[rev-vdW-DF2] Ta(CH3)3Cl2 adsorbed on Al-terminated Al3Ta(110) precovered with 7.2 Cl per nm², 1.4 nm² cell (remark: the surface itself rearranges; the layer rearranges into a lower form than its reference; the layer has a lower arrangement that the search missed; may include a further rebuilding of the surface): net Bader charge on the adsorbate = -0.06 e, work function change on adsorption = -0.60 eV, highest harmonic wavenumber of the adsorbate = 3022 cm-1
[rev-vdW-DF2] H2 on Ru(0001) with 1.9 Me-amd nm⁻² preadsorbed, 1.59 nm² cell, Me-amd: N,N'-dimethylacetamidinate: net Bader charge on the adsorbate = -0.12 e, work function change on adsorption = -0.03 eV, highest harmonic wavenumber of the adsorbate = 1976 cm-1
[rev-vdW-DF2] PF3 adsorbed on Si-terminated IrSi(011) (axes b < a < c) precovered with 10.2 P per nm², 1.57 nm² cell (remark: the surface itself rearranges; the layer rearranges into a higher form than its reference, and a lower one may exist): net Bader charge on the adsorbate = -0.44 e, work function change on adsorption = 0.17 eV, highest harmonic wavenumber of the adsorbate = 797 cm-1
[r2SCAN+rVV10] EtOH adsorbed on bare GaP(110), coverage 0.80 per nm², intact: net Bader charge on the adsorbate = 0.02 e, vacuum level shift on adsorption = -0.65 eV
[rev-vdW-DF2] HCOOH* on Ir(111) at an acac precoverage of 1.9 nm⁻², 1.61 nm² cell, acac: acetylacetonate: net Bader charge on the adsorbate = -0.01 e, work function change on adsorption = -0.14 eV, highest harmonic wavenumber of the adsorbate = 2934 cm-1
[rev-vdW-DF2] adsorbed CHC on Al-terminated Ni2Al3(10-11): net Bader charge on the adsorbate = -2.50 e, work function change on adsorption (one adsorbate per 1.21 nm²) = 0.05 eV, highest harmonic wavenumber of the adsorbate = 2940 cm-1
[rev-vdW-DF2] I(ads) on CoSi2(111) (Si termination, CH2CHCH2 precoverage 6.3 nm⁻²), 1.12 nm² cell (remark: the surface itself rearranges; the layer rearranges into a higher form than its reference, and a lower one may exist; the search may have missed a lower arrangement of the layer): net Bader charge on the adsorbate = -0.41 e, work function change on adsorption = 0.30 eV, highest harmonic wavenumber of the adsorbate = 117 cm-1
[rev-vdW-DF2] CH3O adsorbed on Mo(321) with an Cl precoverage of 7.2 nm⁻², 1.11 nm² cell: net Bader charge on the adsorbate = -0.53 e, work function change on adsorption = -0.30 eV, highest harmonic wavenumber of the adsorbate = 3030 cm-1
[rev-vdW-DF2] CHCHC(CC)CC* on Al/Ru-terminated RuAl(110): net Bader charge on the adsorbate = -2.85 e, work function change on adsorption (one adsorbate per 1.01 nm²) = -0.08 eV, highest harmonic wavenumber of the adsorbate = 3023 cm-1
[rev-vdW-DF2] Al(C2H5)F adsorbed on Al-terminated D023-ZrAl3(110): net Bader charge on the adsorbate = -0.55 e, work function change on adsorption (one adsorbate per 1.47 nm²) = 0.03 eV, highest harmonic wavenumber of the adsorbate = 2976 cm-1
[rev-vdW-DF2] atom of bromine bound to the silicon-terminated (110) face of Mo3Si already covered with 11.8 oxygen atoms per square nanometer, 1.35 nm² cell (remark: the surface itself rearranges; the layer has a lower arrangement that the search missed): net Bader charge on the adsorbate = -0.55 e, work function change on adsorption = 0.10 eV, highest harmonic wavenumber of the adsorbate = 198 cm-1
[rev-vdW-DF2] CN on Al/Cu-terminated θ-CuAl2(101): net Bader charge on the adsorbate = -0.89 e, work function change on adsorption (one adsorbate per 1.41 nm²) = 0.13 eV, highest harmonic wavenumber of the adsorbate = 1935 cm-1
[rev-vdW-DF2] Nb(cyclo[CCHCHCHCH]) adsorbed on Si-terminated NbSi2(10-12) precovered with 15.6 Si per nm², 1.53 nm² cell (remark: the surface itself rearranges; the layer rearranges into a lower form than its reference; the layer has a lower arrangement that the search missed; the layer is metastable): net Bader charge on the adsorbate = -0.03 e, work function change on adsorption = -0.43 eV, highest harmonic wavenumber of the adsorbate = 3147 cm-1
[rev-vdW-DF2] Ti(cyclo[CCHCHCHCH])(N(CH3)2)3 adsorbed on Si/Ti-terminated C54-TiSi2(131) (axes a < b < c) (remark: an adsorbate's ring lies on the surface, and has nearly left its metal; some starts fell apart, so it may be short-lived): net Bader charge on the adsorbate = -0.77 e, work function change on adsorption (one adsorbate per 1.84 nm²) = -0.67 eV, highest harmonic wavenumber of the adsorbate = 3142 cm-1
[rev-vdW-DF2] Si2H6 adsorbed on Co/Si-terminated CoSi(100) precovered with 1.9 (Cp) per nm², 1.56 nm² cell (remark: it may split as it lands): net Bader charge on the adsorbate = -0.13 e, work function change on adsorption = 0.08 eV, highest harmonic wavenumber of the adsorbate = 2118 cm-1
[rev-vdW-DF2] SiH2Cl2 adsorbed on Ni/Si-terminated NiSi(111) precovered with 1.9 Me-amd per nm², 1.54 nm² cell, Me-amd: N,N'-dimethylacetamidinate (remark: an adsorbed state may be short-lived; the search may have missed a lower arrangement of the layer): net Bader charge on the adsorbate = -0.07 e, work function change on adsorption = 0.05 eV, highest harmonic wavenumber of the adsorbate = 2236 cm-1
[rev-vdW-DF2] adsorbed SiH2Cl on tetragonal WSi2(112) (Si termination, 6.4 Br/nm² preadsorbed), 1.24 nm² cell (remark: the surface itself rearranges; the layer rearranges into a higher form than its reference, and a lower one may exist; the layer has a lower arrangement that the search missed): net Bader charge on the adsorbate = 0.04 e, work function change on adsorption = -0.16 eV, highest harmonic wavenumber of the adsorbate = 2176 cm-1
[r2SCAN+rVV10] aniline adsorbed on GaN(0001), with three F for every four top Ga atoms, coverage 0.95 per nm², intact (remark: the slab has an unscreened polarization field; a bond of the surface opens): net Bader charge on the adsorbate = 0.50 e, vacuum level shift on adsorption = -0.71 eV
[r2SCAN+rVV10] W(NtBu)2(NMe2)2 adsorbed on Si(100)-(2×1), with one F on each dimer atom, coverage 0.42 per nm², intact (remark: at best metastable, as a reacted form is lower in r2SCAN+rVV10): net Bader charge on the adsorbate = 0.15 e, vacuum level shift on adsorption = -1.08 eV
[rev-vdW-DF2] atomic N on CH2CHCH2-precovered Rh(111) (3.0 CH2CHCH2/nm²), 1.01 nm² cell: net Bader charge on the adsorbate = -0.71 e, work function change on adsorption = 0.13 eV, highest harmonic wavenumber of the adsorbate = 522 cm-1
[rev-vdW-DF2] CH2 at Ni-terminated Ni2Si(100) (δ phase, b < a < c axis convention) precovered by 7.6 CH3 per nm², 1.05 nm² cell (remark: the search may have missed a lower arrangement of the layer): net Bader charge on the adsorbate = -0.70 e, work function change on adsorption = -0.03 eV, highest harmonic wavenumber of the adsorbate = 3026 cm-1
[rev-vdW-DF2] Si2H6 adsorbed on Ru/Si-terminated CsCl-type RuSi(110) precovered with 2.1 tmm per nm², 0.97 nm² cell, tmm: trimethylenemethane (remark: an adsorbate has partly split; it may split as it lands): net Bader charge on the adsorbate = 0.23 e, work function change on adsorption = 0.01 eV, highest harmonic wavenumber of the adsorbate = 2104 cm-1
[rev-vdW-DF2] NiCl adsorbed on Si-terminated NiSi2(111) precovered with 7.8 H per nm², 1.15 nm² cell (remark: an adsorbed state may be short-lived): net Bader charge on the adsorbate = -0.71 e, work function change on adsorption = 0.78 eV, highest harmonic wavenumber of the adsorbate = 355 cm-1
[rev-vdW-DF2] Si2Cl6 adsorbed on Si-terminated PtSi(011) (axes b < a < c) precovered with 3.8 PF3 per nm², 1.58 nm² cell (remark: the layer has a lower arrangement that the search missed): net Bader charge on the adsorbate = 0.02 e, work function change on adsorption = -0.05 eV, highest harmonic wavenumber of the adsorbate = 594 cm-1
[r2SCAN+rVV10] GaMe3 adsorbed on bare rutile GeO2(110), coverage 0.93 per nm², intact (remark: at best metastable, as a reacted form is lower in r2SCAN+rVV10): net Bader charge on the adsorbate = 0.13 e, vacuum level shift on adsorption = -0.09 eV
[rev-vdW-DF2] adsorbed CH2CHCH on IrAl(110) (mixed Al/Ir termination, Al precoverage 3.9 nm⁻²), 1.02 nm² cell: net Bader charge on the adsorbate = -1.43 e, work function change on adsorption = 0.06 eV, highest harmonic wavenumber of the adsorbate = 3043 cm-1
[rev-vdW-DF2] Si(CH3)2(N(C(CH3)(NCH3))(CH3)) adsorbed on Co(0001): net Bader charge on the adsorbate = -0.08 e, work function change on adsorption (one adsorbate per 0.85 nm²) = -1.83 eV, highest harmonic wavenumber of the adsorbate = 3082 cm-1
[r2SCAN+rVV10] GaEt3 adsorbed on aminated monoclinic HfO2(001), with 3.8 bridging NH2 and 3.8 bridging OH per nm², coverage 0.95 per nm², intact (remark: the surface is metastable, as it has a lower form): net Bader charge on the adsorbate = -0.06 e, vacuum level shift on adsorption = 0.57 eV
[rev-vdW-DF2] SiCl on Si-terminated TaSi2(10-12) with 11.8 preadsorbed Si atoms per nm², 1.53 nm² cell (remark: the surface itself rearranges; the layer rearranges into a higher form than its reference, and a lower one may exist): net Bader charge on the adsorbate = -0.05 e, work function change on adsorption = -0.03 eV, highest harmonic wavenumber of the adsorbate = 513 cm-1
[r2SCAN+rVV10] SiH3(NiPr2) adsorbed on bare TiN(111), ending in Ti, coverage 1.08 per nm², intact (remark: the slab's magnetism is unchecked; the slab's magnetism is probably much exaggerated; at best metastable, as a reacted form is lower in r2SCAN+rVV10): net Bader charge on the adsorbate = -1.46 e, work function change on adsorption = -1.31 eV, magnitude of the adsorbate's Hirshfeld spin moment = 0.51 μB
[rev-vdW-DF2] NiCp(NO) adsorbed on Al/Ni-terminated NiAl(110) precovered with 12.8 Al per nm², 0.94 nm² cell (remark: the surface itself rearranges): net Bader charge on the adsorbate = -4.11 e, work function change on adsorption = 0.03 eV, highest harmonic wavenumber of the adsorbate = 3133 cm-1
[r2SCAN+rVV10] EtOH adsorbed on bare InAs(110), coverage 0.64 per nm², intact: net Bader charge on the adsorbate = 0.00 e, vacuum level shift on adsorption = -0.43 eV